Simulation summary

## dysprosium copper arsenide DyCuAs2 in P4/nmm, no. 129
HSE06 results
net magnetic moment: 1.2 μB/atom

## manganese ruthenium selenide MnRuSe2 in P-4m2, no. 115, isolated sheet, 4 layers
rVV10 results
cleavage energy: 0.5 J/m2